Calculated properties

Formula, Space group, System, Method, Remark, Result
a-InGaZnO (In:Ga:Zn = 1:2:1), -, "Ga atom (neighbours O at 1.82, 1.83 and 1.87 Å; H at 1.65 Å; nearest metal Ga at 3.07 Å; 1.65 Å from the defect) at interstitial H (charge -1; as H on metal; nearest metals Ga at 1.7 Å, In at 2.1 Å, Zn at 3.5 Å, Ga at 3.6 Å and Ga at 3.8 Å)", HSE06 ΔSCF on r²SCAN geometries, "not checked against measurements; a learned potential made the glass; usually not the lowest form at this charge; includes a lasting rearrangement of the glass; without the cell's charged background, about 0.2 eV higher per unit of positive charge", Ga 2p core-level binding energy shift relative to the Ga average in the defect-free film -0.33 eV
a-GaZnO (Ga:Zn = 2:1), -, "Ga atom (neighbours O at 1.80, 1.81 and 1.86 Å; H at 1.61 Å; nearest metal Ga at 3.04 Å; 1.61 Å from the defect) at an O vacancy holding one H (charge +1; as H on metal; the missing O was bonded to 3 Ga; nearest metals Ga at 1.7 Å, Ga at 2.1 Å, Ga at 3.0 Å, Ga at 3.0 Å and Zn at 3.1 Å)", HSE06 ΔSCF on r²SCAN geometries, "not checked against measurements; a learned potential made the glass; without the cell's charged background, about 0.2 eV higher per unit of positive charge", Ga 2p core-level binding energy shift relative to the Ga average in the defect-free film 0.18 eV
a-InGaO (In:Ga = 1:1), -, "random atom, defect-free", LAK ΔSCF on r²SCAN geometries, not checked against measurements; a learned potential made the glass, "mean Ga 2p core-level binding-energy shift over 16 sites (relative to the Ga mean in the defect-free film) -0.04 eV; XPS binding-energy shift of Ga 2p from the gallium average in the defect-free film (lowest value among 16 sites) -0.38 eV; Ga 2p core-level binding energy shift relative to the Ga average in the defect-free film (maximum over 16 sites) 0.30 eV; 1σ spread of the Ga 2p core-level binding-energy shift over 16 sites 0.22 eV; avg. ΔBE(Ga 2p) (9 sites bonded to 4 O, vs. mean Ga BE of the defect-free film) 0.05 eV; avg. ΔBE(Ga 2p) (6 sites bonded to 5 O, vs. mean Ga BE of the defect-free film) -0.13 eV"
wurtzite GaN, P63mc, "Re on Ga's site, charge 0, atom: Ga with 4 N at 1.95 to 1.99 Å, 5.0 Å from the defect", HSE06 ΔSCF on r²SCAN geometries, "such values missed their lab check, which had only other elements", Ga 2p BE shift vs. pristine crystal 0.13 eV